Calculated properties

## NiAl [Pm-3m], Ti migration by the vacancy mechanism, on Al's site, paired with a vacancy of Al
optB86b-vdW on r²SCAN geometries results
remark: not checked against measurements
vacancy–solute binding energy, positive for attraction: 0.15 eV

## RuAl [Pm-3m], Sn migration by the vacancy mechanism, on Ru's site, paired with a vacancy of Ru
RPBE on r²SCAN geometries results
remark: not checked against measurements; may not be converged with the cell's size
vacancy–solute binding energy, positive for attraction: 0.22 eV